Q: What does LAK on r²SCAN geometries give for an O atom (bonded to 2 In and 1 Ga; 3.09 Å from the defect) at an O vacancy holding one H (charge -1; as H on metal; the missing O was bonded to 2 In and 1 Zn; nearest metals In at 1.9 Å, In at 2.0 Å, In at 2.6 Å, Ga at 3.2 Å and Ga at 3.3 Å) in a-InGaZnO4 cooled at a rate of 270 × 10¹² K/s (remark: such values missed their lab check; a learned potential made the glass; metals trap two of the electrons, and in HSE06 such forms are almost never as stable as charge +1; includes a lasting rearrangement of the glass)?
A: The C_Q (e²qQ/h) of ¹⁷O is 4.56 MHz.